Calculated properties

monoclinic MnCoNi₃Pt₄ (Cm, #8); DFT-r2SCAN; magnetization M: 1.1 μB/atom
Cs2MgTe2 (Ibam); DFT-HSE06; theoretical band gap: 3.1 eV
hexagonal CsTi₃Sb₄Te (P6/mmm, #191); r²SCAN+rVV10; volume: 29 Å³/atom
hexagonal Ta₃Tl₂C₂ (P6₃/mmc, #194); DFT-r2SCAN; volume: 16 Å³/atom
monoclinic CsKBi₂Nb₂WO₁₂ (C2, #5); DFT-r2SCAN; E_form: -2.3 eV atom⁻¹
Mg2CdTe3 (P42/mnm); DFT-HSE06; theoretical band gap: 2.8 eV
orthorhombic Y₂Se₃ (yttrium(III) selenide) (Fddd, #70); DFT-r2SCAN; E_form: -2.2 eV atom⁻¹
orthorhombic CoB (cobalt monoboride) (Cmcm, #63); DFT-r2SCAN (remark: the magnetic order is undecided); maximum on-site magnetic moment: 0.24 Bohr magnetons; spontaneous magnetization: 0.00 T; modulus of the electron spin polarization P(EF): 0.00 %; energy of the lowest non-ferromagnetic order relative to the ferromagnetic state: 0.0 meV per magnetic atom
monoclinic BiCuO₂ (P2₁/m, #11); DFT-HSE06; theoretical minimum vertical gap between the valence and conduction bands: 2.47 eV; theoretical band gap in the presence of spin-orbit coupling: 1.99 eV; density: 7.50 g/cm^3; E_compound − E_competing phases: 29 meV per atom
hexagonal CaScHf₂N₄ (P6₃/mmc, #194); DFT-r2SCAN; E_form: -2.0 eV atom⁻¹
triclinic Sr₄AgScTe₂O₁₂ (P1̄, #2); DFT-r2SCAN; E_form: -2.4 eV atom⁻¹
KY2CuS4 (Cmcm); DFT-r2SCAN; magnetization M: 0.0 μB/atom
orthorhombic BaTmCuS₃ (Cmcm, #63); DFT-r2SCAN; incompressibility: 61 GPa
monoclinic TlAg₂Zn₂(AsO₄)₃ (C2/c, #15); DFT-HSE06; theoretical minimum vertical gap between the valence and conduction bands: 1.71 eV; theoretical band gap in the presence of spin-orbit coupling: 1.61 eV
monoclinic BaThS₄ (P2₁, #4); rev-vdW-DF2; volume: 24 Å³/atom
tetragonal AgMg₈Hg₇Te₁₆ (P4̄, #81); DFT-r2SCAN; volume: 34 Å³/atom